Calculated properties

| crystal | system | theory | remark | ground-state QTAIM charge of Ru [e] | Q_Bader of Ru (final state, incl. core-hole charge) [e] |
|---|---|---|---|---|---|
| pristine ruthenium (0001) substrate | surface Ru atom (bonded to H and 9 Ru, and to S of the adsorbate; 0.1 Å above the adsorbate-free surface's top heavy atom) beside the adsorbed product of the step EtSH → SEt* + H* (EtSH dissociates at a bond to H), adsorbate coverage of 0.99 per nm² | r2SCAN on r2SCAN+rVV10 geometries | the product may have lower forms | 0.12 | -0.19 |
| bare RuAl(110) | surface Ru atom (bonded to 6 Al and 4 Ru, and to N of the adsorbate; 0.2 Å above the adsorbate-free surface's top heavy atom; one of 2 alike) beside intact adsorbed SiH(NMe2)3, coverage 1.00 per nm² | r2SCAN on r2SCAN+rVV10 geometries | at best metastable, as a reacted form is lower | -1.52 | -1.38 |